Simulation summary

compound; symmetry; case; functional; result
NbAl; P21/m; -; r²SCAN; "a-axis lattice constant 2.906 angstrom; unit-cell parameter b 4.547 angstrom; lattice constant c 5.081 angstrom; density ρ 5.967 g cm⁻³; mean nearest-neighbour distance 2.708 angstrom; cell angle beta (conventional cell) 96.31 deg"
hexagonal ZrNb2N3 (zirconium niobium nitride); P-6m2, No. 187; -; PET-OMAD-S (machine-learned potential); E_form -1.54 eV atom⁻¹
rhombohedral NaLiSn2Br6 (sodium lithium tin bromide); R3, No. 146; -; HISS+SOC; "C13 4.95 GPa; C33 12.01 GPa; C44 4.48 GPa; Hill-averaged Poisson ratio 0.302; longitudinal wave velocity of the polycrystalline aggregate 1.966 km/s; polycrystalline shear wave velocity 1.047 km/s"
hexagonal InGa2As3 (indium gallium arsenide); P63mc, No. 186; -; PET-OMAD-S (machine-learned potential); atomic volume 24.6 Å³/atom
tetragonal Zn2GeSiN4; I-4, No. 82; -; GGA-PBEsol; E_form -0.59 eV atom⁻¹
monoclinic Ca3TaO4 (calcium tantalum oxide); P2/c, No. 13; -; GGA-PBEsol; atomic volume 12.3 Å³/atom
Hg2Zn3Se4Te; R3m; -; GGA-PBEsol; "C44 17.60 GPa; Hill-averaged Poisson ratio 0.339; longitudinal wave velocity of the polycrystalline aggregate 3.498 km/s; polycrystalline shear wave velocity 1.725 km/s; Debye temperature (elastic) 194.6 K"
trigonal HfSSe; P3m1, No. 156; at a pressure of 1.5 GPa; r2SCANh; theoretical E_g (direct) 1.907 eV
LuInB2O6; R-3; -; GGA-PBEsol; "C13 112.2 GPa; C33 179.4 GPa; C44 69.85 GPa; Hill-averaged Poisson ratio 0.311; longitudinal wave velocity of the polycrystalline aggregate 6.355 km/s; polycrystalline shear wave velocity 3.327 km/s"
Rb2LiBi; Cmcm; -1% biaxial strain in the (001) plane; r2SCAN+SOC; "strain energy per atom 0.623 meV atom⁻¹; average in-plane stress (tensile positive) -0.244 GPa"
trigonal InGaAlAs3 (indium gallium aluminum arsenide); P3m1, No. 156; [0001] axis strained by +3%, remaining dimensions unchanged; r²SCAN; "strain energy per atom 9.170 meV atom⁻¹; uniaxial stress σ (positive in tension) 3.945 GPa"
tetragonal ZnInAlS4 (zinc indium aluminum sulfide); I-4, No. 82; (100) plane strained biaxially by -3%; GGA-PBEsol; static dielectric constant ε_0 9.1